Simulation summary

PBE+D3 run on trigonal ordered In0.25Ga0.75Se [No. 156] finished: calculated smallest direct gap = 0.525 eV
GFN1-xTB (tight binding) run on InGa4AlN6 [Cm], -1% uniaxial strain along [100] finished: energy relative to the unstrained cell = 0.514 meV/atom, uniaxial stress, positive in tension = -1.209 GPa
DFT-LDA run on Ta3AlC2 [P63/mmc], -1.5% uniaxial strain along [0001] finished: mean transverse strain = 0.383 %
DFT (PBE) run on hexagonal Hf3Sn3V2 [No. 193] finished: lattice constant a = 8.188 Å, lattice constant c = 5.418 Å
DFT (PBEsol) run on orthorhombic Ba2CdHgO4 [No. 31] finished: formation energy = -1.70 eV/atom
DFT (PBE) run on trigonal AlCoNi [No. 156] finished: density = 6.787 g/cm³, mean distance to the nearest neighbour = 2.437 Å, lattice constant a = 3.988 Å, lattice constant c = 2.569 Å, mean distance from the Al site to its 8 nearest neighbours = 2.475 Å
DFT (PBE) run on tetragonal tungsten disilicide, uniaxial strain ∥ [001]: +1% finished: density of states within about 0.2 eV of the Fermi level = 0.092 states/eV per atom
DFT (PBE) run on trigonal NbS8VW2 [No. 156] finished: calculated band gap = 0.00 eV